DFT results

Compound; System; Functional; Remark; Stable charge state q at EF = EV (Si0.75Ge0.25) [e]; Stable charge state for the Fermi level at the Si0.75Ge0.25 conduction band minimum [e]
O vacancy with added H near the interface of SiO2 on Si0.75Ge0.25(001) strained to Si; 5.6 Å deep in a-SiO2, measured from interface 1; TASK; "one site in one model; shallow levels aren't counted"; 1; 0.00
Zn on Si's site near the interface of pseudomorphic Si0.75Ge0.25 on Si(001); interface 1, 2.0 Å into Si0.75Ge0.25, 4×Si coordination; HSE06; "one site in one model; shallow levels aren't counted"; 0.00; -2